Task: estimate the DFT-HSE06 result for neutral interstitial boron in B1 Mg1 Rh3 [No. 221] (35 atoms per supercell, pure elements as reference) (remark: doubtful: it includes the strain energy of another functional's geometry).
Answer: formation energy E$_f$ -0.98 eV